First-principles data

Compound  Space group  Theory  Energy of mixing from CdZnSi2P4 and CdZnSi2Sb4 in the I-4 structure [meV/atom]
triclinic CdZnSi$_{2}$Sb$_{3}$P  P1, #1  r2SCAN+SOC  28.78